DFT results

Compound & Case & Functional & Result \\
\hline
2H-aluminium nitride & Sc–vacancy defect pair (Sc_Al–V_N), charge -2, spin 1/2, about C1 symmetry, nucleus: Al with 3 N at 1.95 to 1.98 Å, 2.77 Å from the atom with the most spin & r2SCAN on HSE06 geometries & ²⁷Al CQ -5.61 MHz; local spin population from Voronoi analysis 0.170 electrons \\
sapphire (aluminum(III) oxide) & C–Si defect pair (C_Al–Si_Al), charge +1, spin 1/2, about C3 symmetry, nucleus: Al with 6 O at 1.88 to 1.96 Å, 2.76 Å from the atom with the most spin & HSE & ²⁷Al CQ 1.80 MHz; EFG asymmetry parameter η 0.00; local spin population from Voronoi analysis 0.011 electrons; spin-up minus spin-down s occupation in the atom's PAW sphere -0.001 electrons; d-orbital spin population in the atom's PAW sphere 0.002 electrons \\